gaseous COI2⁻ (doublet, anion of: diiodooxocarbon) was studied in ωB97X-D3(BJ), where its harmonic vibrational frequency of mode 1 of 6 (ascending order) equals 46 cm⁻¹, its harmonic vibrational frequency of mode 2 of 6 (ascending order) equals 144 cm⁻¹, its harmonic vibrational frequency of mode 3 of 6 (ascending order) equals 158 cm⁻¹, its harmonic vibrational frequency of mode 4 of 6 (ascending order) equals 159 cm⁻¹, its harmonic vibrational frequency of mode 5 of 6 (ascending order) equals 430 cm⁻¹ and its harmonic vibrational frequency of mode 6 of 6 (ascending order) equals 2047 cm⁻¹.

The band of the symmetric stretch of H bonded to two Si (one mode per cell) at the reacting site after the step Si2H6(g) → Si2H5* + H* (at the two atoms of one dimer (bare Si and bare Ge)) on clean Si(001)-2×1 (2.4 nm² cell) was studied in DFT-PBEsol (remark: the product may have lower forms), where its harmonic vibrational wavenumber ν̃ equals 970 cm⁻¹.

Within rev-vdW-DF2, the band of the scissor of NH2 bonded to Si (2 modes per cell) at the reacting site before the step N-H* + SiMe2(NMe2)2 → N-SiMe(NMe2)2* + CH4 on β-Si3N4(0001) surface terminated with 6.0 NH2 and 6.0 NH per nm² (1.5 nm² cell) (remark: such values missed their lab check in r2SCAN+rVV10) is found to have a harmonic freq. (intensity-weighted avg.) of 1480 cm⁻¹.

gaseous Ru(O)H2⁺ (quartet, rearranged, cation of: dihydridooxoruthenium) was studied in ωB97X-D3(BJ), where its harmonic vibrational frequency of mode 1 of 6 (ascending order) equals 168 cm⁻¹, its harmonic vibrational frequency of mode 2 of 6 (ascending order) equals 590 cm⁻¹, its harmonic vibrational frequency of mode 3 of 6 (ascending order) equals 655 cm⁻¹, its harmonic vibrational frequency of mode 4 of 6 (ascending order) equals 804 cm⁻¹, its harmonic vibrational frequency of mode 5 of 6 (ascending order) equals 2203 cm⁻¹ and its harmonic vibrational frequency of mode 6 of 6 (ascending order) equals 3764 cm⁻¹.

Within r2SCAN+rVV10, the band of the Al-O stretch of OH bonded to two Al (2 modes per cell) at the reacting site before the step O-H* + O-MoF5* → (O)2MoF4* + HF (earlier: MoF6 binds at O-H and loses F as HF) on hydroxylated (0001) surface of α-Al2O3 at a bridging OH coverage of 15.3 nm⁻² (1.4 nm² cell) (remark: such values missed their lab check in r2SCAN+rVV10; less sure, as it couples to atoms that were held) is found to have a harmonic freq. (intensity-weighted avg.) of 701 cm⁻¹.

Within DFT-PBEsol, the band of the O-H stretch of OH bonded to Si (one mode per cell) at the reacting site after the step O-H* + SiH3(NiPr2) → O-SiH3* + HNiPr2 on SiO2(101) (α-cristobalite, 4.9 single silanols/nm²) (1.6 nm² cell) (remark: such values missed their lab check in r2SCAN+rVV10; the product may have lower forms) is found to have a harmonic vibrational wavenumber ν̃ of 3554 cm⁻¹.

Within HSE06 at r2SCAN's lattice, a C interstitial in 4H-SiC (4H polytype, charge +2, Cs symmetry, local vibrational mode: the 2nd highest of 2, an asymmetric Si-C-Si stretch, in a phonon gap) (remark: its lab check passed, but had no case like this) is found to have an ω_harm of 687 cm⁻¹.

Within rev-vdW-DF2, the band of the bend of GeH bonded to two Ge (mixed with the bend of H bonded to two Ge; the lower in wavenumber of 2 such; one mode per cell) at the reacting site after the step H* + H* → H2(g) (with both atoms from the first of two neighbouring top atoms that aren't dimerised (GeH-H and GeH-H); each site atom also has an outer H) on H-passivated Ge(001)-2×1 (2.6 nm² cell) (remark: the product may have lower forms) is found to have a harmonic vibrational wavenumber ν̃ of 335 cm⁻¹.

Within HSE06 at r2SCAN's lattice, N replacing O adjacent to Ge replacing Y in C-type Y2O3 (charge +4, C1 symmetry, local vibrational mode: the highest of 4 found about its light atoms) (remark: its lab check passed, but had no case like this) is found to have an ω_harm of 987 cm⁻¹.

Within ωB97X-D3(BJ), gaseous Cu(NH2) (name: amidocopper) is found to have a harmonic vibrational frequency of mode 1 of 6 (ascending order) of 593 cm⁻¹, a harmonic vibrational frequency of mode 2 of 6 (ascending order) of 625 cm⁻¹, a harmonic vibrational frequency of mode 3 of 6 (ascending order) of 766 cm⁻¹, a harmonic vibrational frequency of mode 4 of 6 (ascending order) of 1556 cm⁻¹, a harmonic vibrational frequency of mode 5 of 6 (ascending order) of 3492 cm⁻¹ and a harmonic vibrational frequency of mode 6 of 6 (ascending order) of 3574 cm⁻¹.

The band of the antisymmetric deformation of CH3 bonded to Si (6 modes per cell) at the reacting site after the step SiMe3(NMe2) → SiMe3* + NMe2* on clean monoclinic HfO2(-111) surface (1.3 nm² cell) was studied in rev-vdW-DF2 (remark: such values missed their lab check in r2SCAN+rVV10; the product may have lower forms), where its harmonic freq. (intensity-weighted avg.) equals 1399 cm⁻¹.

A H interstitial defect adjacent to Na replacing Zn in ZnO (charge 0, Cs symmetry, local vibrational mode: the 4th highest of 4, mostly of atoms other than the defect's H, in a phonon gap) was studied in DFT-r2SCAN (remark: its lab check passed, but had no case like this), where its ω_harm equals 332 cm⁻¹, its harmonic frequency with the defect's H replaced by D equals 326 cm⁻¹ and its ω_harm (¹⁶O→¹⁸O, one O at 0.97 Å from defect H) equals 320 cm⁻¹.

Within DFT-r2SCAN, an O interstitial adjacent to an O interstitial in monoclinic ZrO2 (P2_1/c, #14) (charge +2, C1 symmetry, local vibrational mode: the highest of 2, mainly a stretch of O-O) (remark: its lab check passed, but had no case like this) is found to have an ω_harm of 896 cm⁻¹, a vibrational frequency in the harmonic approximation with both oxygen atoms of the defect as oxygen-18 rather than oxygen-16 of 871 cm⁻¹ and a harmonic vibrational frequency with one ¹⁶O atom 1.48 Å from the defect's O replaced by ¹⁸O of 871 cm⁻¹.

Within r2SCAN+rVV10, the band of the bend of CH bonded to two C (the 5th highest in wavenumber of 8 such; 2 modes per cell) at the reacting site after the step aniline → NHPh* + H* (aniline dissociates at a bond to H) on bare Cu(111) (0.9 nm² cell) (remark: such values missed their lab check in r2SCAN+rVV10; the product may have lower forms) is found to have a harmonic freq. (intensity-weighted avg.) of 961 cm⁻¹ and an ω_harm (D in place of H) of 780 cm⁻¹.